PBEsol+DMFT run on Ca₂MnO₄ (dicalcium manganate) (Pbam), (0 1 0)-oriented surface, 13.9 Å thick layer finished: largest persistent d-electron local moment in the paramagnet = 3.013 Bohr magnetons, largest equal-time local magnetic moment of any d shell = 3.206 Bohr magnetons
PBEsol+DMFT run on Ni₇Sn (P6̄m2), Ni-site Pt (Pt_Ni) (site 1 of 3), 1-in-21 replacement finished: largest persistent d-electron local moment in the paramagnet = 0.346 Bohr magnetons, largest equal-time local magnetic moment of any d shell = 1.049 Bohr magnetons